Ta2Nb5C7 [C2/m], C2/m order with 38% unlike pairs; PBEsol; density of states within about 0.4 eV of the Fermi level: 0.348 states/eV per atom; energy relative to the C2/m order with 33% unlike pairs: -0.486 meV/atom
CoMnPdPt [Pmm2]; PBE; density of states within about 0.4 eV of the Fermi level: 1.043 states/eV per atom; largest spin moment on one atom: 3.618 μB
CHf₆N₅ [C2/m]; PBEsol; density of states within about 0.4 eV of the Fermi level: 0.254 states/eV per atom
C₂SiTa [P3m1], P3m1 configuration, 12% heteroatomic pairs; RPBE; density of states within about 0.4 eV of the Fermi level: 0.220 states/eV per atom
Fe₂Ni₅Pt [Pmm2], under uniaxial strain of +1% in the [001] direction; PBEsol; density of states within about 0.4 eV of the Fermi level: 0.907 states/eV per atom; spin polarisation near the Fermi level: -54.78 %; largest spin moment on one atom: 2.912 μB; energy relative to the unstrained cell: 0.650 meV/atom; uniaxial stress, positive in tension: 1.817 GPa
Co₅Ge₃Pt₂Si [P6̄m2], at a pressure of 6 GPa; r2SCAN; density of states within about 0.4 eV of the Fermi level: 0.508 states/eV per atom; spin polarisation near the Fermi level: -34.94 %; largest spin moment on one atom: 1.795 μB
LiW2O4 [Fd-3m], at 9 GPa; PBEsol; density of states within about 0.4 eV of the Fermi level: 0.368 states/eV per atom
Mo₂NiPt₄Si₅ [Pm], under uniaxial strain of +1% in the [001] direction; PBEsol; density of states within about 0.4 eV of the Fermi level: 0.459 states/eV per atom; energy relative to the unstrained cell: 0.751 meV/atom; uniaxial stress, positive in tension: 1.826 GPa
CoNi2B3 [Cmcm]; BLYP; density of states within about 0.4 eV of the Fermi level: 0.448 states/eV per atom; energy relative to the Amm2 order: 0.991 meV/atom
Co₂Fe₂MnNi₇ [Pmmm]; LDA; density of states within about 0.4 eV of the Fermi level: 0.998 states/eV per atom; spin polarisation near the Fermi level: -28.88 %; largest spin moment on one atom: 2.907 μB
copper(II) oxide (CuO) [P6₃/mmc]; optB86b-vdW (remark: doubtful); density of states within about 0.4 eV of the Fermi level: 0.914 states/eV per atom
Cl₆GaLiPd [P3̄1c]; LDA; density of states within about 0.4 eV of the Fermi level: 0.499 states/eV per atom
AlMg [Imma]; MS2; density of states within about 0.4 eV of the Fermi level: 0.402 states/eV per atom
Hf3C2N [C2/m], +0.75% biaxial strain in the (010) plane; PBE; density of states within about 0.4 eV of the Fermi level: 0.195 states/eV per atom
Fe₃GaZr₂ [P6₃/mmc], +2.4% equibiaxial strain in (101̄0); r2SCAN; density of states within about 0.4 eV of the Fermi level: 0.681 states/eV per atom; spin polarisation near the Fermi level: -19.39 %; largest spin moment on one atom: 2.163 μB
Mo₂ReS₈W [Pmm2]; GFN1-xTB (tight binding) (remark: doubtful: it relaxed to a cell whose proportions differ from the given one's by over 8%); density of states within about 0.4 eV of the Fermi level: 0.213 states/eV per atom